## Mg_Ga defect near the interface between amorphous Al2O3 and the amorphous InGaZnO4 beneath it, 2.3 Å into the amorphous InGaZnO4 from interface 1
DFT-HSE06 results
remark: one site in one model; shallow levels aren't counted; includes a wider rearrangement of the stack
lowest-formation-energy charge state with the Fermi level at the valence band edge of amorphous InGaZnO4: 1 e
charge state of lowest formation energy at the conduction band minimum of amorphous InGaZnO4: -1 e

## oxygen interstitial near the heterointerface of an amorphous SiO2 film on amorphous InGaZnO4, 3.0 Å into the amorphous InGaZnO4 from interface 2, bonded to 1 In + 1 O at charge +1, bonded to 3 In at charge -2
DFT-r2SCAN results
remark: one site in one model; shallow levels aren't counted; includes a wider rearrangement of the stack; its depth differs with its charge
lowest-formation-energy charge state with the Fermi level at the valence band edge of amorphous InGaZnO4: 1 e
charge state of lowest formation energy at the conduction band minimum of amorphous InGaZnO4: -2 e